According to PBEsol, Sc replacing Ag in rhombohedral AgInSe2 [R-3m, #166] (sublattice concentration 1/7) has a lattice constant a of 3.951 Å, a lattice constant c of 19.44 Å, a mean distance from the doped site to its 6 nearest neighbours of 2.732 Å and a change in volume per atom of 1.109 %.

According to r²SCAN, Hf substituting for Sc (3-fold site) in Sc3P2Bi [P63/mmc] (1 in 18) has a lattice constant a of 3.833 Å, a lattice constant c of 19.93 Å, a mean distance from the doped site to its 3 nearest neighbours of 2.569 Å and a change in volume per atom of -0.294 %.

At the EAM (force field) level, the (100) surface plane of tetragonal ZrCoCu2 [I4/mmm, #139] (5.4 Å thick film) shows a surface energy of 2.21 J/m2.

At the PBEsol level, monoclinic YAgPb2S4 [P2/m, #10] shows an elastic Debye temperature of 235.8 K.

According to r²SCAN, Cu replacing Sn in rock-salt SnSe (sublattice concentration 1/16) (remark: doubtful: the cells may differ in a second way, such as a distortion that only some of them made, so their differences needn't come from the stated change) has a lattice constant a of 6.042 Å, a mean distance from the doped site to its 6 nearest neighbours of 2.944 Å and a change in volume per atom of 0.732 %.

According to r2SCAN+SOC, orthorhombic IrPdGe2 [Pmn21, #31] has a density of states within about 0.4 eV of the Fermi level of 0.215 states/eV per atom.

According to HSE06, the (11-20) surface plane of trigonal Be2HgZnTe4 [P3m1, #156] (10.4 Å thick film) has a mean distance to the nearest neighbour of 2.510 Å, a distance between the film's outermost nuclei of 9.713 Å and a shortest distance between two atoms of 2.340 Å.

At the r2SCAN+rVV10 level, a neutral Cr vacancy in Rb2CrH5 [P4/mmm] (32-atom cell, from the pure elements) (remark: not the ground state) shows a defect formation energy of 1.42 eV.

At the WC level, S replacing Br (3-fold site) in monoclinic Cs3Li2Br5 [Cm, #8] (sublattice concentration 1/15) shows a net spin moment of the cell of 1 μB and a largest spin moment on one atom of 0.737 μB.

According to HSE06, a (10-10)-oriented film of Sc3As2S (~10 Å thick ({211} of the parent cubic lattice), outermost Sc replaced by Bi) has a computed band gap of 0.00 eV.

At the r²SCAN level, a neutral Cu-on-Mg antisite in MgLa2Cu2 [P4/mbm] (30-atom cell, from the pure elements) shows a defect formation energy of 0.59 eV.

According to SevenNet-0 (machine-learned potential), orthorhombic Ba4SrCaN2Bi2 [Cmmm, #65] has a volume of 32.8 Å³/atom.

At the PET-OMat-S (machine-learned potential) level, Ti replacing Sc (next to 1 As, 3 P and 2 S) in triclinic Sc6As2P3S [P-1, #2] (sublattice concentration 1/18) shows a substitution energy of 1.28 eV.

At the HSE06 level, triclinic Cu4TeSeS2 [P1, #1] shows a computed band gap of 0.00 eV.

At the TM level, a neutral vacancy on the Pt sublattice (4-fold site) in hexagonal LaPt6Ge3Si [P-6m2, #187] (33-site supercell) shows a density of states within about 0.4 eV of the Fermi level of 0.403 states/eV per atom.

At the rVV10 level, a neutral vacancy on the Br sublattice in monoclinic FeOBr [P2/c, #13] (24-site supercell) shows a mean outward shift of the defect site's first shell of neighbours of 0.239 Å and a largest shift of a host atom of 0.241 Å.

At the HSE06 level, the (001) surface of LiTiSi2O6 [C2/c] (7.4 Å film) shows a largest spin moment on one atom of 0.751 μB.

According to MACE-MPA-0 (machine-learned potential), monoclinic La2Ru2Ga [C2/c, #15] has a volume of 22.1 Å³/atom.

At the LDA level, a neutral vacancy on the Sr sublattice (site 2 of 2) in rhombohedral Sr4N2BrI [R-3m, #166] (supercell size: 32 atoms, reference: pure elements) (remark: doubtful: it includes the strain energy of another functional's geometry) shows a defect formation energy of 5.40 eV.

According to r²SCAN, the (001) surface plane of orthorhombic Ni2SnSb [Pmmn, #59] (13.5 Å thick film) has a mean distance to the nearest neighbour of 2.516 Å, a distance between the film's outermost nuclei of 12.28 Å and a shortest distance between two atoms of 2.459 Å.

At the vdW-DF3-opt1 level, the (010) surface of ZrTe2 [C2/m] (5.8 Å film) shows a work function of 4.68 eV.

According to HSE06, the (100) surface of MoPd7 [I4/mmm] (3.9 Å film) has a computed band gap of 0.00 eV.

According to PBEsol, a neutral vacancy on the Sb sublattice in a sheet of SbTeCl (36-site supercell) (remark: doubtful) has a work function of 5.20 eV.

According to EAM (force field), tetragonal Ti3AuAl2 [P4/mmm, #123] has a shear modulus (Hill average) of 20.63 GPa, a Young's modulus (Hill average) of 56.05 GPa, an elastic constant C11 of 125.2 GPa, an elastic constant C12 of 35.43 GPa, an elastic constant C13 of 52.79 GPa and an elastic constant C33 of 73.57 GPa.